{"compound": "Th2InRb3Te6", "space_group": "C2/m", "method": "r2SCAN+rVV10", "mean Rb Bader volume [Å³]": 30.3, "mean In Bader volume [Å³]": 31.1, "mean Th Bader volume [Å³]": 24.8, "mean Te Bader volume [Å³]": 51.4}
{"compound": "ZrNbIn2", "space_group": "P4/mmm", "method": "DFT (r2SCAN)", "mean Zr Bader volume [Å³]": 16.4, "mean Nb Bader volume [Å³]": 20.1, "mean In Bader volume [Å³]": 22.9}
{"compound": "C22H30N12NiO8", "space_group": "P-1", "method": "r2SCAN+rVV10", "mean Ni Bader volume [Å³]": 8.8, "mean C Bader volume [Å³]": 8.9, "mean O Bader volume [Å³]": 17.4, "mean N Bader volume [Å³]": 12.3, "mean H Bader volume [Å³]": 5.0}
{"compound": "Nd6N3S4Br", "space_group": "Pnma", "method": "DFT (r2SCAN)", "mean Nd Bader volume [Å³]": 19.2, "mean N Bader volume [Å³]": 18.2, "mean S Bader volume [Å³]": 28.5, "mean Br Bader volume [Å³]": 32.5}
{"compound": "Hf7Cu4S16", "space_group": "R3m", "method": "DFT (r2SCAN)", "mean Cu Bader volume [Å³]": 13.8, "mean Hf Bader volume [Å³]": 12.2, "mean S Bader volume [Å³]": 26.1}
{"compound": "TlSbBr4", "space_group": "C2/c", "method": "r2SCAN+rVV10", "mean Tl Bader volume [Å³]": 31.4, "mean Sb Bader volume [Å³]": 22.3, "mean Br Bader volume [Å³]": 36.2}
{"compound": "CaMg3Zn3", "space_group": "P63/m", "method": "DFT (r2SCAN)", "mean Ca Bader volume [Å³]": 14.0, "mean Mg Bader volume [Å³]": 10.9, "mean Zn Bader volume [Å³]": 32.2}
{"compound": "CuZrB", "space_group": "Cmcm", "method": "DFT (r2SCAN)", "mean Zr Bader volume [Å³]": 12.8, "mean Cu Bader volume [Å³]": 15.0, "mean B Bader volume [Å³]": 10.7}